DFT results

bare rutile TiO2(110), surface Ti atom (bonded to 5 O, and to Cl of the adsorbate; 1.3 Å below the adsorbate-free surface's top heavy atom; one of 2 alike) beside the adsorbed product of the step Si2Cl6 → SiCl3* + SiCl3* (SiCl3 = trichlorosilyl), coverage 0.87 per nm²
functional: r2SCAN+rVV10
remark: the product may have lower forms
shortest bond length Ti-O: 1.87 Å
longest bond length Ti-O: 1.98 Å
bond length Ti-Cl (to the adsorbate): 2.66 Å